According to DFT (r2SCAN), orthorhombic La₃NiSn₂ (Pnma) has a net spin moment of 0.16 Bohr magnetons per atom. According to DFT (r2SCAN), Zr3Rh2Si4 (C2/m) has a mean ε2 over 800–2500 nm (interband only, no Drude term) of 35.